DFT results

o-HfO2 (space group Pca2_1, orthorhombic), W_Hf, charge -3, spin 1/2, about C1 symmetry, nucleus: O with 3 Hf at 2.03 to 2.15 Å, 3.11 Å from the atom with the most spin
functional: PBEsol on HSE06 geometries
remark: the electron may be partly the host's own
isotropic ¹⁷O hyperfine constant A_iso: -14.3 MHz
electron–nuclear dipolar coupling constant T for ¹⁷O (A∥ = A_iso + 2T): -3.56 MHz
electric quadrupole interaction constant eQV_zz/h of O-17: 1.65 MHz
atomic spin population (Voronoi partitioning): 0.034 electrons

tetragonal SrTiO3 (space group I4/mcm), Os on Ti's site, charge +3, spin 1/2, about C1 symmetry, nucleus: O with 1 Os at 1.87 Å, 1 Ti at 2.16 Å and 2 Sr at 2.81 to 2.82 Å, 1.87 Å from the atom with the most spin, mean of 2 alike
functional: DD-PBE0 on HSE06 geometries
remark: some of the distortion may be the host's own
isotropic ¹⁷O hyperfine constant A_iso: -5.21 MHz
electron–nuclear dipolar coupling constant T for ¹⁷O (A∥ = A_iso + 2T): -17.0 MHz
atomic spin population (Voronoi partitioning): 0.107 electrons